Q: What does r2SCAN shifted to the HSE06 gap give for CsH<sub>6</sub>PbRh (No. 156)?
A: The direct absorption edge (α = 1 μm⁻¹) is 3.03 eV, the theoretical blueshift of the absorption onset from the bandgap is 0.25 eV, the direct absorption edge (α = 10 μm⁻¹) is 3.17 eV, the direct absorption coefficient at 589 nm is 0.00 per μm and the ideal solar cell efficiency for a 0.5 μm thick absorber with direct absorption only is 3.8 %.

Task: estimate the r²SCAN result for RuS<sub>6</sub>V<sub>3</sub> (No. 182).
Answer: resistivity–mean free path product along the worst axis 234 ×10⁻¹⁶ Ω m²

Q: What does r²SCAN give for SrTaO3 (Imma)?
A: The formation energy from the elements is -3.12 eV atom⁻¹.

Q: What does r2SCAN+U give for BaMn<sub>2</sub>O<sub>8</sub>P<sub>2</sub> (No. 5)?
A: The O 2p electron count per atom (filled states) is 5.1 and the band center ε_2p − E<sub>VBM</sub> of occupied O states is -3.99 eV.

Task: estimate the r²SCAN result for BeLa<sub>2</sub>NSi (No. 11).
Answer: average Bader charge of La 1.54 e, average Bader charge of Be 1.39 e, average Bader charge of Si -2.38 e and average Bader charge of N -2.10 e

Task: estimate the r²SCAN result for BaFeAsF (P4/nmm).
Answer: formation energy from the elements -2.01 eV atom⁻¹

Task: estimate the r²SCAN result for AsAu<sub>4</sub>Ge<sub>3</sub>Sr<sub>2</sub> (No. 115).
Answer: colour parameter L* 75, CIELAB a* 2, CIELAB b* 4 and colour coordinate C* (CIELAB) 5

Q: What does r²SCAN give for Ge<sub>7</sub>Rh<sub>2</sub>Sr<sub>3</sub> (No. 65)?
A: The plasma frequency ω<sub>p</sub> is 3.91 eV, the rms electron group velocity at E<sub>F</sub> is 5.36 ×10⁵ m/s, the ρ<sub>0</sub> × λ is 18.1 ×10⁻¹⁶ Ω m², the ħω_p,min is 2.06 eV, the maximum plasma frequency is 4.60 eV and the ρ × λ (best axis) is 13.0 ×10⁻¹⁶ Ω m².

Task: estimate the r²SCAN result for Au<sub>3</sub>La<sub>4</sub>Ru (No. 6).
Answer: La 5d PDOS at E<sub>F</sub> (states/eV/La atom) 0.98, La 4f PDOS at E<sub>F</sub> (states/eV/La atom) 0.088, Ru 4d PDOS at E<sub>F</sub> (states/eV/Ru atom) 0.30 and Au 5d PDOS at E<sub>F</sub> (states/eV/Au atom) 0.054

Task: estimate the r²SCAN result for Cu<sub>5</sub>LaZn<sub>7</sub> (No. 44).
Answer: average Bader charge of La 1.42 e, average Bader charge of Cu -0.28 e and average Bader charge of Zn -0.01 e

Q: What does r²SCAN give for Al<sub>3</sub>BaPd<sub>2</sub> (No. 63)?
A: The resistivity–mean free path product along the worst axis is 33.5 ×10⁻¹⁶ Ω m².

Task: estimate the r²SCAN result for CaH<sub>8</sub>Y<sub>2</sub> (No. 71).
Answer: energy above the hull (EAH) 20 meV per atom, cohesive energy 3.32 eV atom⁻¹ and density ρ 3.54 g/cm^3

Q: What does r²SCAN give for Fe<sub>2</sub>PtRh<sub>6</sub> (No. 12)?
A: The average Bader charge of Fe is 0.78 e, the average Bader charge of Rh is -0.17 e and the average Bader charge of Pt is -0.54 e.

Q: What does r2SCAN+rVV10 give for Cs<sub>6</sub>S<sub>4</sub>Ti (No. 186)?
A: The electron effective mass is 4.00 m_e.

Task: estimate the HSE06 result for Cs3NbCl7 (P4/mbm).
Answer: largest magnitude of the magnetisation integrated over one Nb-centred atomic sphere 0.63 μ_B

Task: estimate the r2SCAN+rVV10 result for C<sub>7</sub>H<sub>4</sub>Ag<sub>2</sub>O<sub>6</sub>S (No. 2).
Answer: incompressibility 36 GPa